Calculated properties

At the ωB97X-D3(BJ) level, the transition state of the gas-phase silylation Sc(MeCp)3 + SiH4 → Sc(MeCp)2(SiH3) + MeCpH (singlet path; MeCpH: 1-methylcyclopentadiene) shows a Sc-C distance (breaking bond) of 2.57 Å, a Sc-C Mayer bond order (breaking bond) of 0.77, a H-Si distance (breaking bond) of 1.82 Å, a H-Si Mayer bond order (breaking bond) of 0.37, a Sc-Si distance (forming bond) of 2.82 Å and a Sc-Si Mayer bond order (forming bond) of 0.50.
According to ωB97X-D3(BJ), the gas-phase ligand exchange Sc(MeCp)3 + AlH3 → ScH(MeCp)2 + AlH2(MeCp) has a Sc-C distance (reacting bond in the first reactant) of 2.50 Å, a Sc-C Mayer bond order (reacting bond in the first reactant) of 1.63, a Hirshfeld charge on the Sc in the first reactant of 0.42 e, a Al-H distance (reacting bond in the second reactant) of 1.59 Å, a Al-H Mayer bond order (reacting bond in the second reactant) of 0.95 and a Hirshfeld charge on the Al in the second reactant of 0.49 e.
According to ωB97X-D3(BJ), the gas-phase ligand exchange ScCp3 + Al(CH3)3 → Sc(CH3)Cp2 + Al(CH3)2Cp has a Sc-C distance (new bond in the first product) of 2.22 Å, a Sc-C Mayer bond order (new bond in the first product) of 1.03, a Hirshfeld charge on the Sc in the first product of 0.47 e, a Al-C distance (new bond in the second product) of 2.26 Å, a Al-C Mayer bond order (new bond in the second product) of 1.88 and a Hirshfeld charge on the Al in the second product of 0.50 e.
According to ωB97X-D3(BJ), an intermediate of the gas-phase ligand exchange ScCp3 + Al(CH3)3 → Sc(CH3)Cp2 + Al(CH3)2Cp (spin singlet, original and newly formed bonds coexisting) has a Sc-C distance (bond that the reaction breaks) of 2.50 Å, a Sc-C Mayer bond order (bond that the reaction breaks) of 0.58, a Al-C distance (bond that the reaction breaks) of 2.06 Å, a Al-C Mayer bond order (bond that the reaction breaks) of 0.70, a Sc-C distance (bond that the reaction forms) of 2.48 Å and a Sc-C Mayer bond order (bond that the reaction forms) of 0.48.
According to PBE0-D3(BJ), gaseous ScMe3 has a Sc-C distance (centre to ligand) of 2.185 Å, an intrinsic atomic orbital charge on the central Sc of 1.49 e and a Bader charge on the central Sc of 1.93 e.
At the PBE0-D3(BJ) level, gaseous ScPhCl2 shows a Sc-C distance (centre to ligand) of 2.095 Å, a Sc-Cl distance (centre to ligand) of 2.295 Å, an intrinsic atomic orbital charge on the central Sc of 1.29 e and a Bader charge on the central Sc of 1.95 e.